{"formula": "single Ru adatom at a close-packed step of Cu(100)", "xc": "RPBE", "remark": "the same calculation in r2SCAN+rVV10 missed its lab check on metal adatoms; the adatom is metastable, as it's lower once it enters or rearranges the surface", "E_ads(step foot) relative to the gas-phase atom (negative = exothermic) [eV]": -3.675}